Calculations on BT4 [Pmmn] with hybrid DFT (HSE06) yield a theoretical smallest direct gap of 4.639 eV.
Calculations on C₆H₁₈B₃Cl₆N₃Pb₃ [R3c] with DD-RSH-CAM yield a theoretical smallest direct gap of 5.889 eV.
Calculations on indium gallium aluminum phosphide (In₂GaAlP₄) [R3m] (biaxial ε∥ = +1.6%, (0001) plane) with DFT (LDA) yield a theoretical smallest direct gap of 0.679 eV.
Calculations on CuBSeS [P4̄] with hybrid DFT (HSE06) yield a theoretical smallest direct gap of 2.608 eV.
With HSE06+D3(BJ), we obtain for ruthenium(VIII) oxide [C2/c] a theoretical smallest direct gap of 3.571 eV.
Calculations on Pb₃Mg₂S₃Se₂ [Imm2] with hybrid DFT (HSE06) yield a theoretical smallest direct gap of 1.228 eV.
With DFT (LDA), we obtain for SnHf₄S₃Se₇ [P3m1] (uniaxially strained by -0.8% along [11̄00]) (remark: doubtful: the gap is so narrow that the bands may be crossed or inverted) a theoretical smallest direct gap of 1.017 eV.
Calculations on Rb2TeBr2Cl2I2 [C2/m] (-3% uniaxial strain along [010]) with evGW0@r2SCAN yield a theoretical smallest direct gap of 3.856 eV.
Calculations on La₂NOCl [P3m1] with DD-RSH-CAM yield a theoretical smallest direct gap of 4.222 eV.
With GW (G₀W₀@HSE06), we obtain for POCl3 [Pmn21] (at 1.5 GPa) a theoretical smallest direct gap of 8.686 eV and a median energy of the optical transitions of 14.47 eV.
With hybrid DFT (HSE06), we obtain for cesium magnesium tin sulfide (Cs₂MgSnS₄) [I4̄2m] a theoretical smallest direct gap of 3.572 eV and a hole mass (harmonic mean over directions) of 0.896 m_e.
With hybrid DFT (HSE06), we obtain for CuBaPS₄ [I4̄] (biaxial ε∥ = +1.5%, (001) plane) a theoretical smallest direct gap of 3.451 eV, an energy relative to the unstrained cell of 1.264 meV/atom and a mean in-plane stress, positive in tension of 0.579 GPa.
With r2SCAN0, we obtain for indium aluminum phosphide (InAl₃P₄) [Amm2] (biaxial ε∥ = -1%, (100) plane) a theoretical smallest direct gap of 3.057 eV.
With hybrid DFT (HSE06), we obtain for CdRbSbCl₆ [P312] (biaxial ε∥ = +2.4%, (0001) plane) a theoretical smallest direct gap of 4.325 eV, an energy relative to the unstrained cell of 3.574 meV/atom and a mean in-plane stress, positive in tension of 0.764 GPa.
With HSE12, we obtain for C10H8As3O6V [C2] a theoretical smallest direct gap of 2.899 eV.
Experiment gives unstrained Zn2SiO4 (willemite, R-3) a band gap of 5.4 eV. Calculations on Zn2SiO4-V [Imma] (+3% biaxial strain in the (001) plane, other dimensions held) with hybrid DFT (HSE06) yield a theoretical smallest direct gap of 4.027 eV, an energy relative to the unstrained cell of 22.11 meV/atom and a mean in-plane stress, positive in tension of 11.18 GPa.
Calculations on lead cadmium telluride (Pb₃CdTe₄) [R3̄m] with GW (G₀W₀@r2SCAN) yield a theoretical smallest direct gap of 1.197 eV.
Calculations on C₄O₂S₄ [P2₁/c] with rVV10 yield a theoretical smallest direct gap of 2.450 eV.
Calculations on Ag₂TeBr₆ [R3̄] with RS-DDH yield a theoretical smallest direct gap of 2.989 eV.
Calculations on MgCd₅SSe₅ [P3m1] with hybrid DFT (HSE06) yield a theoretical smallest direct gap of 1.756 eV and a median energy of the optical transitions of 6.107 eV.
With GW (G₀W₀@HSE06), we obtain for SrLi₂GeSe₄ [I4̄2m] a theoretical smallest direct gap of 2.869 eV.
Calculations on SnZrSe₂S₂ [P4̄] (biaxial ε∥ = +0.8%, (110) plane) with HSE06@PBE yield a theoretical smallest direct gap of 2.102 eV.
With AM05, we obtain for calcium aluminum telluride (CaAl₂Te₄) [I422] (+3% biaxial (110) strain at constant perpendicular cell length) a theoretical smallest direct gap of 1.480 eV.
With DFT (LDA), we obtain for PbFBr [Cmcm] a theoretical smallest direct gap of 2.793 eV.
With r2SCAN+D3(BJ), we obtain for AlSeF [C2/m] a theoretical smallest direct gap of 4.082 eV.
Calculations on BiBa₂Sb₃O₈ [Cm] with HSE06+D3(BJ) yield a theoretical smallest direct gap of 4.192 eV.
With hybrid DFT (HSE06), we obtain for InNaGeS₄ [I4̄] a theoretical smallest direct gap of 3.691 eV.
Calculations on SrSiCl₆ [Fm3̄m] with HSEsol+SOC yield a theoretical smallest direct gap of 3.973 eV.
With rVV10, we obtain for C12H8O2S [C2/c] a theoretical smallest direct gap of 2.747 eV.
Calculations on yttrium tungsten selenide (Y₆WSe₁₂) [R3̄] with DFT (PBEsol) yield a theoretical smallest direct gap of 0.358 eV.
With hybrid DFT (HSE06), we obtain for silver gold aluminum oxide (AgAuAl₂O₄) [P6̄m2] a theoretical smallest direct gap of 2.779 eV.
With DFT (PBEsol), we obtain for SnGe₂SiSe₈ [P4̄] (+1% biaxial (100) strain at constant perpendicular cell length) a theoretical smallest direct gap of 1.470 eV.